DFT results

At the PBEsol+DMFT at 600 K with a fixed double counting, paramagnetic level, Co8Si (cobalt silicide) (#139) (double counting: fixed, bands: pbesol, kelvin: 600) shows a DMFT-calculated electronic gap of the paramagnet of 0.0 eV, a DMFT mass enhancement of 2.04, a coefficient of the T-linear electronic heat capacity per formula unit in DMFT of 127.2 mJ/(mol K²), a maximum persistent local magnetic moment along one axis in the paramagnetic state (DMFT) of 0.66 Bohr magnetons and a largest unscreened (instantaneous) local moment along one axis within DMFT of 1.57 Bohr magnetons.
At the r2SCAN+DMFT at 600 K with a fixed double counting, paramagnetic level, La2MnN4 (Pnma) (double counting: fixed, bands: r2scan, kelvin: 600) shows a DMFT-calculated electronic gap of the paramagnet of 0.0 eV, a maximum persistent local magnetic moment along one axis in the paramagnetic state (DMFT) of 0.59 Bohr magnetons and a largest unscreened (instantaneous) local moment along one axis within DMFT of 1.86 Bohr magnetons.